When CePd2Zn3 (space group P6/mmm) is calculated with PBEsol+SOC, the density of states within about 0.2 eV of the Fermi level is 1.695 states/eV per atom, the largest spin moment on one atom is 0.574 μB and the largest orbital moment on one atom, in size is 0.438 μB.

We ran HSE on Pd2Rh2Cu (space group Cmcm) and found that its density of states within about 0.2 eV of the Fermi level is 0.992 states/eV per atom.

When Hf3TiCr2Si4 (space group Amm2) (+2% uniaxial strain along [100]) is calculated with r2SCAN+SOC, the density of states within about 0.2 eV of the Fermi level is 0.488 states/eV per atom.

When ε-tantalum mononitride (space group P-62m) (+3% [1-100] uniaxial strain) is calculated with DFT-LDA (remark: doubtful: the average over energy may be far from the value at the Fermi level itself, and can even change the other way), the density of states within about 0.2 eV of the Fermi level is 0.112 states/eV per atom.

We ran DFT-LDA on HfNi4Li (space group F-43m) and found that its density of states within about 0.2 eV of the Fermi level is 0.832 states/eV per atom.

We ran r²SCAN on Au4Zn2Al (space group I4/mmm) and found that its density of states within about 0.2 eV of the Fermi level is 0.276 states/eV per atom.

We ran vdW-DF3-opt1 on W2MoCo3 (space group Pmm2) ((010)-plane biaxial strain: +2.4%) and found that its density of states within about 0.2 eV of the Fermi level is 1.202 states/eV per atom.

When Zr5C4O (space group Immm) is calculated with OFR2, the density of states within about 0.2 eV of the Fermi level is 0.211 states/eV per atom.

When LaY2RhPd2Al3 (space group Amm2) (-3% [001] uniaxial strain) is calculated with GGA-PBEsol, the density of states within about 0.2 eV of the Fermi level is 0.628 states/eV per atom.

We ran GGA-PBEsol on PtPd3Ge2 (space group P-6m2) (on the lattice of PtNi3Ge2) and found that its density of states within about 0.2 eV of the Fermi level is 0.372 states/eV per atom.

When Pt3Cu2 (space group R-3m) (pressure: 20 GPa) is calculated with r²SCAN, the density of states within about 0.2 eV of the Fermi level is 0.702 states/eV per atom.

When ordered ScAs0.5Sb0.5 (space group R-3m) ((10-10)-plane biaxial strain: +0.75%) is calculated with r²SCAN, the density of states within about 0.2 eV of the Fermi level is 0.153 states/eV per atom, the mean Fermi velocity is 6.555 10⁵ m/s, the energy relative to the unstrained cell is 1.083 meV/atom and the mean in-plane stress, positive in tension is 1.085 GPa.